Calculated properties

BaHfO6SrZr in #129 | PBEsol (remark: doubtful: the cell and its end members may not have kept one structure) | energy relative to the composition-weighted average of BaSrHf2O6 and BaSrZr2O6 in their P4/mmm forms -0.171 meV atom⁻¹
C2TaV in #123 | r2SCAN | lattice parameter along the a axis 3.074 angstrom | unit cell dimension c 4.323 angstrom